Simulation summary

Task: estimate the transition-state theory on HSE06-D3(BJ)//r2SCAN+rVV10 result for the reaction Ru(cymene)(chd·H)* + H2 → RuH(cymene)* + chd·H2 on a-SiO<sub>2</sub> (4.1 OH nm⁻²) bearing O-Ru(cymene)(chd·H)* from O-H* + Ru(cymene)(chd) → O-Ru(cymene)(chd·H)* (1.45 nm² cell, gas at 10 Pa) (remark: not checked against measurements; a higher saddle may lie on the way; a lower path may exist; a structure isn't fully relaxed; one patch of a glass that a learned potential made; the precursor's own reaction is doubtful; the slab has a lower form; with estimated vibrations).
Answer: log10 of the rate constant from the adsorbed state in s⁻¹ at 250 °C -2.5